Task: estimate the r2SCAN result for an In atom (bonded to 5 O; to 6 O without the defect; 2.43 Å from the defect) at an O vacancy (charge +2; the missing O was bonded to 2 In, 1 Ga and 1 Zn; nearest metals Ga at 2.1 Å, In at 2.4 Å, Zn at 2.6 Å, In at 2.8 Å and Zn at 3.2 Å) in amorphous InGaZnO4 (remark: not checked against measurements; a learned potential made the glass; includes a lasting rearrangement of the glass; without the cell's charged background, about 0.2 eV higher per unit of positive charge; with the core hole its sign may differ).
Answer: initial-state ΔBE(In 1s) vs. the In mean in the defect-free film 0.47 eV and In 1s binding energy shift without final-state effects, relative to the same atom in the absence of the defect 0.17 eV

Q: What does r2SCAN give for an In atom (with a share of the trapped electrons; neighbours O at 2.15, 2.18 and 2.36 Å; H at 1.99 Å; nearest metal Zn at 2.87 Å; 1.85 Å from the defect) at an O vacancy holding one H (charge -1; as H on metal; the missing O was bonded to 3 In and 1 Zn; nearest metals In at 1.8 Å, In at 2.0 Å, Zn at 2.1 Å, In at 3.2 Å and In at 3.4 Å) in a-InZnO (In:Zn = 2:1) (remark: not checked against measurements; a learned potential made the glass; it may ionize in a larger cell; metals trap two of the electrons, and in HSE06 such forms are almost never as stable as charge +1; includes a lasting rearrangement of the glass; without the cell's charged background, about 0.2 eV higher per unit of positive charge; with the core hole its sign may differ)?
A: The initial-state ΔBE(In 1s) vs. the In mean in the defect-free film is 0.58 eV and the In 1s binding energy shift without final-state effects, relative to the same atom in the absence of the defect is 1.03 eV.

Q: What does r2SCAN give for an In atom (bonded to 6 O; 3.93 Å from the defect) at an O vacancy holding two H (charge 0; as two H on metals; the missing O was bonded to 1 In, 1 Ga and 1 Zn; nearest metals Zn at 1.9 Å, Ga at 1.9 Å, In at 2.3 Å, Zn at 3.4 Å and Zn at 3.5 Å) in amorphous In-Ga-Zn oxide (In:Ga:Zn = 5:1:6) (remark: not checked against measurements; a learned potential made the glass; with the core hole its sign may differ)?
A: The initial-state ΔBE(In 1s) vs. the In mean in the defect-free film is 0.09 eV and the In 1s binding energy shift without final-state effects, relative to the same atom in the absence of the defect is -0.23 eV.

Q: What does r2SCAN give for an In atom (neighbours O at 2.08, 2.16, 2.18, 2.18 and 2.28 Å; H at 1.94 Å; nearest metal Ga at 3.09 Å; 1.94 Å from the defect) at an O vacancy holding one H (charge -1; as H on metal; the missing O was bonded to 3 In and 1 Ga; nearest metals Ga at 2.0 Å, In at 2.3 Å, In at 2.3 Å, In at 2.8 Å and Zn at 3.5 Å) in amorphous In-Ga-Zn-O (In:Ga:Zn = 3:2:1) (remark: not checked against measurements; a learned potential made the glass; it may ionize in a larger cell; metals trap two of the electrons, and in HSE06 such forms are almost never as stable as charge +1; includes a lasting rearrangement of the glass; without the cell's charged background, about 0.2 eV higher per unit of positive charge; with the core hole its sign may differ)?
A: The initial-state ΔBE(In 1s) vs. the In mean in the defect-free film is -0.11 eV and the In 1s binding energy shift without final-state effects, relative to the same atom in the absence of the defect is -0.01 eV.

Task: estimate the r2SCAN result for an In atom (with a share of the trapped electrons; neighbours O at 2.01, 2.15, 2.17 and 2.36 Å; nearest metal Ga at 2.63 Å; 1.63 Å from the defect) at an O vacancy holding one H (charge -1; as H on metal; the missing O was bonded to 2 In and 2 Zn; nearest metals Ga at 1.6 Å, In at 1.6 Å, Zn at 2.1 Å, Ga at 3.2 Å and Zn at 3.4 Å) in amorphous In-Ga-Zn-O (In:Ga:Zn = 3:1:1) (remark: not checked against measurements; a learned potential made the glass; it may ionize in a larger cell; metals trap two of the electrons, and in HSE06 such forms are almost never as stable as charge +1; without the cell's charged background, about 0.2 eV higher per unit of positive charge; with the core hole its sign may differ).
Answer: initial-state ΔBE(In 1s) vs. the In mean in the defect-free film -0.33 eV and In 1s binding energy shift without final-state effects, relative to the same atom in the absence of the defect -0.30 eV

Q: What does r2SCAN give for an In atom (bonded to 6 O; 3.71 Å from the defect) at an O vacancy holding one H (charge +1; as H on metal; the missing O was bonded to 4 In; nearest metals In at 2.0 Å, In at 2.1 Å, In at 2.2 Å, In at 2.8 Å and In at 3.7 Å) in amorphous In-Ga-Zn-O (In:Ga:Zn = 4:1:1) (remark: not checked against measurements; a learned potential made the glass; without the cell's charged background, about 0.2 eV higher per unit of positive charge; with the core hole its sign may differ)?
A: The initial-state ΔBE(In 1s) vs. the In mean in the defect-free film is -0.36 eV and the In 1s binding energy shift without final-state effects, relative to the same atom in the absence of the defect is 0.27 eV.

Q: What does r2SCAN give for an In atom (bonded to 7 O; to 6 O without the defect; 3.81 Å from the defect) at an O vacancy holding one H (charge +1; as H on metal; the missing O was bonded to 3 In and 1 Zn; nearest metals Zn at 1.9 Å, In at 2.2 Å, In at 2.4 Å, In at 2.6 Å and In at 3.5 Å) in amorphous In-Ga-Zn oxide (In:Ga:Zn = 2:1:1) (remark: not checked against measurements; a learned potential made the glass; without the cell's charged background, about 0.2 eV higher per unit of positive charge; with the core hole its sign may differ)?
A: The initial-state ΔBE(In 1s) vs. the In mean in the defect-free film is 0.34 eV and the In 1s binding energy shift without final-state effects, relative to the same atom in the absence of the defect is 0.13 eV.

Task: estimate the r2SCAN result for an In atom (bonded to 4 O and 2 H; to 5 O without the defect; 1.88 Å from the defect) at an O vacancy holding two H (charge 0; as two H on metals; the missing O was bonded to 4 In; nearest metals In at 2.1 Å, In at 2.2 Å, In at 2.3 Å, In at 2.3 Å and In at 3.4 Å) in amorphous In-Ga-Zn-O (In:Ga:Zn = 10:1:1) (remark: not checked against measurements; a learned potential made the glass; with the core hole its sign may differ).
Answer: initial-state ΔBE(In 1s) vs. the In mean in the defect-free film 0.08 eV and In 1s binding energy shift without final-state effects, relative to the same atom in the absence of the defect 0.12 eV

Q: What does r2SCAN give for an In atom (bonded to 5 O; 3.50 Å from the defect) at interstitial H (charge -1; as a hydroxyl; nearest metals Zn at 2.4 Å, Zn at 2.5 Å, In at 2.7 Å, Zn at 2.8 Å and Zn at 3.3 Å) in amorphous In-Ga-Zn-O (In:Ga:Zn = 1:1:2) (remark: not checked against measurements; a learned potential made the glass; metals trap two of the electrons, and in HSE06 such forms are almost never as stable as charge +1; includes a lasting rearrangement of the glass; without the cell's charged background, about 0.2 eV higher per unit of positive charge; with the core hole its sign may differ)?
A: The initial-state ΔBE(In 1s) vs. the In mean in the defect-free film is 0.16 eV and the In 1s binding energy shift without final-state effects, relative to the same atom in the absence of the defect is 0.05 eV.

Task: estimate the r2SCAN result for an In atom (bonded to 5 O; 2.83 Å from the defect) at interstitial H (charge +1; as a hydroxyl; nearest metals Ga at 2.5 Å, Zn at 2.5 Å, Zn at 2.6 Å, Zn at 2.7 Å and In at 2.8 Å) in amorphous In-Ga-Zn oxide (In:Ga:Zn = 1:1:4) (remark: not checked against measurements; a learned potential made the glass; without the cell's charged background, about 0.2 eV higher per unit of positive charge; with the core hole its sign may differ).
Answer: initial-state ΔBE(In 1s) vs. the In mean in the defect-free film -0.34 eV and In 1s binding energy shift without final-state effects, relative to the same atom in the absence of the defect 0.03 eV

Q: What does r2SCAN give for an In atom (bonded to 6 O; to 5 O without the defect; 3.74 Å from the defect) at an O vacancy holding one H (charge +1; as H on metal; the missing O was bonded to 3 Ga and 1 Zn; nearest metals Ga at 1.8 Å, Ga at 2.2 Å, Ga at 2.3 Å, Zn at 2.3 Å and Ga at 2.9 Å) in amorphous In-Ga-Zn oxide (In:Ga:Zn = 1:3:2) (remark: not checked against measurements; a learned potential made the glass; without the cell's charged background, about 0.2 eV higher per unit of positive charge; with the core hole its sign may differ)?
A: The initial-state ΔBE(In 1s) vs. the In mean in the defect-free film is 0.34 eV and the In 1s binding energy shift without final-state effects, relative to the same atom in the absence of the defect is 0.03 eV.

Task: estimate the r2SCAN result for an In atom (bonded to 5 O and 1 H; to 6 O without the defect; 2.44 Å from the defect) at an O vacancy holding one H (charge +1; as H on metal; the missing O was bonded to 3 In and 1 Zn; nearest metals In at 2.0 Å, In at 2.3 Å, In at 2.5 Å, Zn at 2.6 Å and Zn at 2.6 Å) in a-InZnO (In:Zn = 1:1) (remark: not checked against measurements; a learned potential made the glass; without the cell's charged background, about 0.2 eV higher per unit of positive charge; with the core hole its sign may differ).
Answer: initial-state ΔBE(In 1s) vs. the In mean in the defect-free film 0.52 eV and In 1s binding energy shift without final-state effects, relative to the same atom in the absence of the defect 0.50 eV

Task: estimate the r2SCAN result for an In atom (bonded to 5 O; 3.82 Å from the defect) at interstitial H (charge -1; as a hydroxyl; nearest metals In at 2.6 Å, In at 2.6 Å, Zn at 2.7 Å, Zn at 2.8 Å and Zn at 3.0 Å) in amorphous In-Ga-Zn-O (In:Ga:Zn = 2:1:2) (remark: not checked against measurements; a learned potential made the glass; it may ionize in a larger cell; metals trap two of the electrons, and in HSE06 such forms are almost never as stable as charge +1; includes a lasting rearrangement of the glass; without the cell's charged background, about 0.2 eV higher per unit of positive charge; with the core hole its sign may differ).
Answer: initial-state ΔBE(In 1s) vs. the In mean in the defect-free film -0.03 eV and In 1s binding energy shift without final-state effects, relative to the same atom in the absence of the defect -0.02 eV

Q: What does r2SCAN give for an In atom (bonded to 5 O; 2.61 Å from the defect) at interstitial H (charge -1; as a hydroxyl; nearest metals Ga at 2.4 Å, In at 2.6 Å, Ga at 2.9 Å, Ga at 3.0 Å and Ga at 3.1 Å) in amorphous In-Ga oxide (In:Ga = 1:1) (remark: not checked against measurements; a learned potential made the glass; metals trap two of the electrons, and in HSE06 such forms are almost never as stable as charge +1; includes a lasting rearrangement of the glass; without the cell's charged background, about 0.2 eV higher per unit of positive charge; with the core hole its sign may differ)?
A: The initial-state ΔBE(In 1s) vs. the In mean in the defect-free film is 0.24 eV and the In 1s binding energy shift without final-state effects, relative to the same atom in the absence of the defect is -0.09 eV.

Q: What does r2SCAN give for an In atom (bonded to 6 O; 2.80 Å from the defect) at interstitial H (charge -1; as a hydroxyl; nearest metals Zn at 2.7 Å, In at 2.8 Å, In at 2.8 Å, In at 2.8 Å and Zn at 2.9 Å) in amorphous In-Ga-Zn-O (In:Ga:Zn = 5:1:3) (remark: not checked against measurements; a learned potential made the glass; it may ionize in a larger cell; metals trap two of the electrons, and in HSE06 such forms are almost never as stable as charge +1; includes a lasting rearrangement of the glass; without the cell's charged background, about 0.2 eV higher per unit of positive charge; with the core hole its sign may differ)?
A: The initial-state ΔBE(In 1s) vs. the In mean in the defect-free film is -0.10 eV and the In 1s binding energy shift without final-state effects, relative to the same atom in the absence of the defect is 0.13 eV.

Q: What does r2SCAN give for an In atom (bonded to 6 O; 3.73 Å from the defect) at an O vacancy holding two H (charge 0; as two H on metals; the missing O was bonded to 4 In; nearest metals In at 2.0 Å, In at 2.2 Å, In at 2.3 Å, In at 2.6 Å and In at 3.7 Å) in amorphous form of In2O3 (remark: not checked against measurements; a learned potential made the glass; with the core hole its sign may differ)?
A: The initial-state ΔBE(In 1s) vs. the In mean in the defect-free film is 0.21 eV and the In 1s binding energy shift without final-state effects, relative to the same atom in the absence of the defect is -0.07 eV.

Task: estimate the r2SCAN result for an In atom (with a share of the trapped electrons; neighbours O at 2.11, 2.22, 2.23 and 2.41 Å; nearest metal In at 2.84 Å; 5.45 Å from the defect) at interstitial H (charge -1; as a hydroxyl; nearest metals Ga at 2.4 Å, In at 2.6 Å, Zn at 2.7 Å, In at 2.7 Å and In at 2.9 Å) in amorphous In-Ga-Zn oxide (In:Ga:Zn = 3:1:2) (remark: not checked against measurements; a learned potential made the glass; metals trap two of the electrons, and in HSE06 such forms are almost never as stable as charge +1; includes a lasting rearrangement of the glass; without the cell's charged background, about 0.2 eV higher per unit of positive charge; with the core hole its sign may differ).
Answer: initial-state ΔBE(In 1s) vs. the In mean in the defect-free film 0.44 eV and In 1s binding energy shift without final-state effects, relative to the same atom in the absence of the defect -0.02 eV

Task: estimate the r2SCAN result for an In atom (neighbours O at 2.06, 2.06, 2.08 and 2.10 Å; nearest metal Ga at 3.09 Å; 3.54 Å from the defect) at an O vacancy (charge +2; the missing O was bonded to 4 In; nearest metals In at 2.0 Å, In at 2.2 Å, In at 2.5 Å, Ga at 3.2 Å and In at 3.5 Å) in a-InGaO (In:Ga = 1:2) (remark: not checked against measurements; a learned potential made the glass; includes a lasting rearrangement of the glass; without the cell's charged background, about 0.2 eV higher per unit of positive charge; with the core hole its sign may differ).
Answer: initial-state ΔBE(In 1s) vs. the In mean in the defect-free film 0.44 eV and In 1s binding energy shift without final-state effects, relative to the same atom in the absence of the defect 0.59 eV

Q: What does r2SCAN give for an In atom (bonded to 6 O; to 5 O without the defect; 3.36 Å from the defect) at an O vacancy (charge 0; the missing O was bonded to 1 In and 2 Ga; nearest metals In at 1.7 Å, Ga at 1.8 Å, Ga at 2.5 Å, Ga at 3.3 Å and In at 3.4 Å) in a-InGaO (In:Ga = 2:1) (remark: not checked against measurements; a learned potential made the glass; includes a lasting rearrangement of the glass; with the core hole its sign may differ)?
A: The initial-state ΔBE(In 1s) vs. the In mean in the defect-free film is 0.53 eV and the In 1s binding energy shift without final-state effects, relative to the same atom in the absence of the defect is -0.07 eV.

Task: estimate the r2SCAN result for an In atom (bonded to 5 O; to 6 O without the defect; 2.46 Å from the defect) at an O vacancy holding two H (charge 0; as two H on metals; the missing O was bonded to 1 In and 2 Ga; nearest metals Ga at 2.1 Å, Ga at 2.4 Å, In at 2.5 Å, Ga at 2.9 Å and Ga at 3.3 Å) in amorphous In-Ga-Zn-O (In:Ga:Zn = 1:4:1) (remark: not checked against measurements; a learned potential made the glass; with the core hole its sign may differ).
Answer: initial-state ΔBE(In 1s) vs. the In mean in the defect-free film -0.02 eV and In 1s binding energy shift without final-state effects, relative to the same atom in the absence of the defect 0.26 eV

Task: estimate the r2SCAN result for an In atom (bonded to 6 O; 3.70 Å from the defect) at interstitial H (charge +1; as a hydroxyl; nearest metals In at 2.5 Å, In at 2.6 Å, In at 2.7 Å, In at 2.9 Å and In at 3.0 Å) in a-InZnO (In:Zn = 5:1) (remark: not checked against measurements; a learned potential made the glass; without the cell's charged background, about 0.2 eV higher per unit of positive charge; with the core hole its sign may differ).
Answer: initial-state ΔBE(In 1s) vs. the In mean in the defect-free film 0.26 eV and In 1s binding energy shift without final-state effects, relative to the same atom in the absence of the defect 0.11 eV

Q: What does r2SCAN give for an In atom (bonded to 6 O; 3.81 Å from the defect) at an O vacancy (charge +2; the missing O was bonded to 2 Ga and 1 Zn; nearest metals Ga at 1.8 Å, Zn at 2.0 Å, Ga at 2.7 Å, Zn at 3.0 Å and Zn at 3.5 Å) in amorphous In-Ga-Zn oxide (In:Ga:Zn = 1:3:6) (remark: not checked against measurements; a learned potential made the glass; includes a lasting rearrangement of the glass; without the cell's charged background, about 0.2 eV higher per unit of positive charge; with the core hole its sign may differ)?
A: The initial-state ΔBE(In 1s) vs. the In mean in the defect-free film is -0.02 eV and the In 1s binding energy shift without final-state effects, relative to the same atom in the absence of the defect is 0.04 eV.

Task: estimate the r2SCAN result for an In atom (bonded to 6 O; 2.69 Å from the defect) at interstitial H (charge +1; as a hydroxyl; nearest metals Zn at 2.4 Å, Zn at 2.4 Å, In at 2.7 Å, In at 3.4 Å and Ga at 3.5 Å) in amorphous In-Ga-Zn oxide (In:Ga:Zn = 2:2:1) (remark: not checked against measurements; a learned potential made the glass; without the cell's charged background, about 0.2 eV higher per unit of positive charge; with the core hole its sign may differ).
Answer: initial-state ΔBE(In 1s) vs. the In mean in the defect-free film 0.18 eV and In 1s binding energy shift without final-state effects, relative to the same atom in the absence of the defect 0.17 eV

Q: What does r2SCAN give for an In atom (bonded to 5 O; to 6 O without the defect; 2.39 Å from the defect) at an O vacancy (charge +2; the missing O was bonded to 1 In and 2 Ga; nearest metals Ga at 2.1 Å, In at 2.4 Å, Ga at 2.5 Å, Ga at 3.2 Å and Ga at 3.4 Å) in amorphous In-Ga-Zn-O (In:Ga:Zn = 1:2:1) (remark: not checked against measurements; a learned potential made the glass; without the cell's charged background, about 0.2 eV higher per unit of positive charge; with the core hole its sign may differ)?
A: The initial-state ΔBE(In 1s) vs. the In mean in the defect-free film is 0.30 eV and the In 1s binding energy shift without final-state effects, relative to the same atom in the absence of the defect is 0.39 eV.